## hydroxylated β-Ga2O3(010), with 5.8 terminal OH and 5.8 bridging OH per nm², S atom (in C2H5S; bonded to C, and to Ga of the surface; accepting an H bond from O) of the adsorbed product of the step OH* + EtSH → SEt* + H2O, coverage 0.73 per nm²
PBEsol ΔSCF on r²SCAN+rVV10 geometries results
remark: not checked against measurements; the product may have lower forms
S 2p3/2 binding energy shift vs. S bound to H and C in gaseous EtSH: -2.32 eV

## gas-phase dissociative electron attachment e⁻ + SiMe3(NH2) → SiMe2(NH2)⁻ + CH3
B2GP-PLYP-D3(BJ)//ωB97X-D3(BJ) results
remark: not checked against measurements
thermochemical onset at 0 K: 3.12 eV

## gas-phase reaction Rh(acac)(C4H6) → Rh(acac) + butadiene, C4H6: butadiene, acac: acetylacetonato
ωB97M-V//PBE0-D3(BJ) results
remark: not checked against measurements; unsure, as CCSD(T) disagrees; spin-contaminated; a ground state's spin is unsure
DH_298 (bond dissociation enthalpy): 285.5 kJ mol⁻¹
Gibbs energy change on reaction at 298 K and 1 bar: 227 kJ mol⁻¹
Gibbs energy change on reaction at 500 K and 1 bar: 187 kJ mol⁻¹
Gibbs energy change on reaction at 700 K and 1 bar: 146 kJ mol⁻¹

## GaP (F-43m), shifted antiphase boundary on (110), after sliding sideways from the ideal structure
HSE06 on r²SCAN geometries results
remark: not checked against measurements
fault energy per unit area: 801 mJ/m²

## amorphous mixed oxide of indium, gallium and zinc in the atomic proportions 5:1:6, In atom (bonded to 6 O; to 5 O without the defect; 3.94 Å from the defect) at interstitial H (charge -1; as H on metal; nearest metals Zn at 1.7 Å, Zn at 1.8 Å, In at 2.6 Å, In at 2.9 Å and Ga at 3.0 Å)
r²SCAN results
remark: such values missed their lab check, which had only other elements; a learned potential made the glass; usually not the lowest form at this charge
¹¹⁵In NQCC (C_Q): 339 MHz
asymmetry parameter η of the electric field gradient tensor: 0.72

## W on S's site in free-standing monolayer 2H-MoS2
dielectric-dependent range-separated hybrid r²SCAN results
largest stable q (signed): 1 e
smallest stable q (signed): -1 e

## InGaZnO4 in the amorphous state, 96 O atoms, defect-free, quenched sample 2
r²SCAN results
remark: not checked against measurements; a learned potential made the glass
standard deviation of per-atom O 1s binding-energy shifts in the initial-state approximation: 0.34 eV
min. O 1s ΔEB (initial state, vs. mean): -0.81 eV
maximum initial-state O 1s CLS (site BE minus the atoms' mean BE): 0.64 eV

## Si dangling bond (backed by two Si and one O) with added H near the interface of HfO2/nitrided SiO2 on Si(001), 0.4 Å into the Si from interface 4, the lower (001) face of Si against SiO2
HISS results
remark: one site in one model; shallow levels aren't counted; a lower structure may be missing
thermodynamically stable charge state across the entire band gap of Si: 0.00 e

## gas-phase dissociative electron attachment e⁻ + ZnMe(OiPr) → ZnMe + OiPr⁻
ωB97M-V//ωB97X-D3(BJ) results
remark: not checked against measurements
thermochemical onset at 0 K: 2.07 eV

## a-InZnO (In:Zn = 1:3), O atom (bonded to 1 In and 3 Zn; 2.93 Å from the defect) at an O vacancy holding one H (charge +1; as H on metal; the missing O was bonded to 3 In and 1 Zn; nearest metals Zn at 2.0 Å, In at 2.1 Å, In at 2.2 Å, In at 2.7 Å and Zn at 2.8 Å)
LAK on r²SCAN geometries results
remark: such values missed their lab check; a learned potential made the glass
¹⁷O quadrupolar coupling constant C_Q: 2.88 MHz

## gas-phase dissociative electron attachment e⁻ + SiCl2(NMe3) → SiCl(NMe3)⁻ (as loosely held pieces) + Cl
PBE0-D3(BJ)//ωB97X-D3(BJ) results
remark: not checked against measurements
thermochemical onset at 0 K: 4.10 eV

## the gas-phase reaction BEt3 → BHEt2 + C2H4
r²SCAN-D4//ωB97M-V results
remark: the same calculation in ωB97M-V missed its lab check; the saddle lies below the separated products
ΔH‡ (298 K), one step: 132.7 kJ mol⁻¹

## clean molybdenum (110) surface, inhibitor layer of butanethiol (bound by BuSH → C4H9S* + ½ H2), 1.54 nm² cell, 0.7 molecules per nm²
r²SCAN+rVV10 results
mean interatomic distance of the S-Mo bonds to the surface: 2.44 Å
mean Bader charge of the largest adsorbed fragment of a molecule: -0.61 e
change in cell dipole moment relative to the uninhibited surface, positive with the positive end outward: 0.52 e Å

## aqueous [InF5(H2O)]²⁻, octahedral, singlet
ωB97M-V/SMD//B3LYP-D4 with no outer waters results
minimum indium–fluorine Wiberg bond index: 0.39
largest Wiberg index of any bond between indium and fluorine: 0.40
indium–water Wiberg bond order (WBO): 0.21

## intermediate in the aqueous oxidation of the Si-Si bond of SiH(OH)2-SiH3 (a cluster model of silicon) by HO2⁻, 3 further explicit waters, etchant at 1 mol/L, multistep oxidation; at this point: adduct
ωB97M-V/SMD//B3LYP-D4 results
Wiberg bond index of the Si–Si bond to the leaving group: 0.85
charge of the central Si in Knizia's intrinsic atomic orbital scheme: 1.25 e
IAO charge on the leaving Si: 0.25 e

## the gas-phase dissociative ionization e⁻ + CF3CH2OH → CF3⁺ + CH2OH + 2 e⁻, parent molecule: 2,2,2-trifluoroethanol
ωB97M-V//ωB97X-D3(BJ) results
thermochemical onset at 0 K: 13.03 eV

## nitrided SiO2 on Si0.75Ge0.25(110) strained to Si, N atom (bonded to 3 Si at 1.73 to 1.74 Å; 2.7 Å into the amorphous SiO2 from the interface) in a stack
HSE06 ΔSCF results
remark: atoms' shifts narrowly missed their lab check; one small model of the interface
N 1s core-level energy below the Si0.75Ge0.25 valence band maximum, with one-point calibration to experiment: 397.88 eV

## gaseous MgCp(SMe), name: (cyclopentadienyl)(methanethiolato)magnesium
binary-encounter-Bethe (BEB) theory on Hartree-Fock orbitals with an ωB97M-V threshold results
remark: not checked against measurements
total electron-impact ionization cross section at 10 eV: 0.805 Å²
total electron-impact ionization cross section at 12 eV: 2.44 Å²
total electron-impact ionization cross section at 15 eV: 4.77 Å²
total electron-impact ionization cross section at 20 eV: 9.14 Å²
total electron-impact ionization cross section at 30 eV: 15.2 Å²
total electron-impact ionization cross section at 50 eV: 19.6 Å²

## the reaction Mo(NH2)(CO)* → Mo(NH2)* + CO* on Mo/N-terminated β-Mo2N(001)
harmonic transition-state theory on optB88-vdW//rev-vdW-DF2 results
remark: the same calculation in rev-vdW-DF2 missed its lab check on barriers; a lower minimum than the products' lies just after the saddle
log10 of the reverse reaction rate per site in s⁻¹ at unit coverages and 300 °C: 11.5

## N2O adsorbed on Ru(0001) precovered with 1.3 hfac per nm², 1.59 nm² cell, hfac: hexafluoroacetylacetonate
r²SCAN+rVV10//rev-vdW-DF2 results
remark: the same calculation in rev-vdW-DF2 missed its lab check on clean surfaces; an adsorbed state may be short-lived; the clean surface's cell may differ in width
coverage-induced change in adsorption energy from the clean surface (positive if weaker): 0.05 eV

## SiO2 on Si(110), Si dangling bond (backed by three Si, a centre of the Pb family) near the interface, 0.9 Å into the Si from interface 1, total charge 0, reaction: Si• + HCl → Si-Cl + H
LC-ωPBE results
remark: one path at one site in one model; the released atom ends up bonded, not free; not checked against measurements
relative energy of the initial state (zero: separated neutral dangling bond and HCl gas molecule): 1.15 eV
apparent activation energy relative to the separated neutral dangling bond and gas-phase HCl: 1.52 eV
ΔEFS vs. DB⁰ + HCl(g): 0.11 eV
E(separated products) − E(separated reactants): 0.69 eV

## Rh(CH3C(O)CHC(CH2)O)(acac) adsorbed on Si-terminated MnP-type RhSi(011) (axes b < a < c), acac: acetylacetonate
rev-vdW-DF2 results
minimum bond length from adsorbed-species rhodium to surface silicon: 2.26 Å
shortest adsorbate-surface Rh-Rh bond length: 2.60 Å
minimum bond length from adsorbed-species carbon to surface silicon: 1.98 Å
minimum bond length from adsorbed-species oxygen to surface silicon: 1.72 Å
maximum C–C bond distance in the adsorbate: 1.50 Å
longest Rh-O bond length in the adsorbate: 2.30 Å

## aqueous-phase B–O hydrolysis of the borosilicate glass model BF2–OSi(OH)3 with H3O⁺ as the acid, 3 further explicit waters, etchant at 1 mol/L, associative path
ωB97M-V/SMD//B3LYP-D4 results
remark: this method missed its lab check; rough, as its top isn't a saddle; a lower path may exist; probably too high, as the hydronium must stay beside the bond
gas-phase electronic term ΔE‡_gas of the Gibbs energy of activation at 25 °C: 36.6 kJ mol⁻¹
continuum solvation contribution to the Gibbs energy of activation at 25 °C: -55.7 kJ mol⁻¹
ZPE correction to the activation free energy at 25 °C: 9.4 kJ mol⁻¹
thermal enthalpy contribution to the Gibbs free energy of activation at 25 °C: -3.0 kJ mol⁻¹
-TΔS term in the Gibbs free energy barrier at 25 °C: 58.3 kJ mol⁻¹

## an isolated pair of neutral Ar and Pd atoms, lowest electronic state found, spin-unrestricted
scalar-relativistic r²SCAN results
⟨S²⟩(R = 2 Å): 0.00
⟨S²⟩(R = 2.2 Å): 0.00
⟨S²⟩(R = 2.4 Å): 0.00

## amorphous mixed oxide of indium, gallium and zinc in the atomic proportions 1:3:2, Zn atom (neighbours O at 1.93, 2.04 and 2.08 Å; H at 1.58 Å; nearest metal Ga at 2.92 Å; 1.58 Å from the defect) at an O vacancy holding one H (charge -1; as H on metal; the missing O was bonded to 2 Ga and 1 Zn; nearest metals Zn at 1.9 Å, Ga at 2.0 Å, Ga at 2.7 Å, Ga at 3.2 Å and In at 3.4 Å)
LAK ΔSCF on r²SCAN geometries results
remark: not checked against measurements; a learned potential made the glass; metals trap two of the electrons, and in HSE06 such forms are almost never as stable as charge +1; without the cell's charged background, about 0.2 eV higher per unit of positive charge
ΔBE(Zn 2p) relative to the Zn mean in the defect-free film: 0.05 eV

## H adlayer on the mixed Al/Sc-terminated Al3Sc(111) surface, 1.16 nm² cell
RPBE//rev-vdW-DF2 results
remark: not checked against measurements
average formation energy per adsorbate with respect to H2 gas, 0.9 adsorbates/nm²: -0.30 eV
average formation energy per adsorbate with respect to H2 gas, 3.4 adsorbates/nm²: -0.27 eV
average formation energy per adsorbate with respect to H2 gas, 6.9 adsorbates/nm²: -0.21 eV
average formation energy per adsorbate with respect to H2 gas, 10.3 adsorbates/nm²: -0.14 eV
average formation energy per adsorbate with respect to H2 gas, 13.8 adsorbates/nm²: -0.08 eV
average formation energy per adsorbate with respect to H2 gas, 17.2 adsorbates/nm²: 0.03 eV

## GaN(0001), with three Cl for every four top Ga atoms, etch step *GaCl2 + *N + HF(g) + H2O(g) → *GaCl2-F + *N-H + H2O(g) (HF splitting its H-F bond over GaCl2 and N, with H2O as the proton's relay), 1.05 nm² cell
RPBE//r²SCAN+rVV10 results
remark: not checked against measurements; other bonds change too; the polar slab has an unscreened field; the product isn't quite the equation's
ΔE_rxn (separated reactants → separated products): 1.20 eV
reaction energy to the adsorbed products, referenced to the separated reactants, excluding desorption: 1.05 eV
energy change on desorption of the gaseous product: 0.16 eV

## a free-standing (101) film of 5 cation layers cut from tetragonal (P42/nmc) Hf0.5Zr0.5O2, indexed on a 3.6 × 3.6 × 5.2 Å cell, Hf and Zr in alternate planes, with 5 H2O taken up on each face per 45 Å² cell
r²SCAN+rVV10 results
remark: not checked against measurements; some molecules are loosely bound and turn easily; sensitive to the arrangement of H
percent change in the distance between cation planes 1 and 2 with respect to the bulk (counting from the side with the higher vacuum level): 1.9 %
percent change in the distance between cation planes 2 and 3 with respect to the bulk (counting from the side with the higher vacuum level): 1.0 %
percent change in the distance between cation planes 3 and 4 with respect to the bulk (counting from the side with the higher vacuum level): 0.7 %
percent change in the distance between cation planes 4 and 5 with respect to the bulk (counting from the side with the higher vacuum level): 1.2 %

## gas-phase dissociation SnH2Ph → SnHPh + H
r²SCAN-D4//ωB97X-D3(BJ) results
remark: not checked against measurements
ΔE_diss(0 K): 2.02 eV

## wurtzite Al0.83Sc0.17N with Lu on 8.33% of the cation sites, stress-free, one quasi-random Al36Sc8Lu4N48 cell, single domain
r²SCAN results
remark: not checked against measurements
piezoelectric modulus e33: 2.10 C m⁻²
piezoelectric modulus e31: -0.69 C m⁻²
piezoelectric modulus e15: -0.27 C m⁻²
thin-film piezoelectric stress constant e31,f (clamped): -1.74 C m⁻²

## SiH3* → SiH2* + H* on the Si-terminated C54-TiSi2(111) surface
harmonic transition-state theory on r²SCAN+rVV10//rev-vdW-DF2 results
remark: the same calculation in rev-vdW-DF2 missed its lab check on barriers
decadic logarithm of the forward rate coefficient in s⁻¹ at 200 °C: 10.4
decadic logarithm of the forward rate coefficient in s⁻¹ at 300 °C: 10.8
decadic logarithm of the forward rate coefficient in s⁻¹ at 400 °C: 11.1
log10 of the reverse reaction rate per site in s⁻¹ at unit coverages and 300 °C: 8.6

## Si3Ge (P-4m2) with Bi on 0.694% of the Si sites (2.5×10²⁰ cm⁻³), ordered alloy, periodic array of neutral dopants, site beside 2 Si and 2 Ge, at the undoped r2SCAN lattice, site symmetry mm2, no spin-orbit coupling
TASK on r²SCAN geometries results
remark: the same calculation in HSE06 missed its lab check; another form is close in energy, and other methods may prefer it
calculated doped-minus-undoped band gap difference using the host-like band edges: -0.018 eV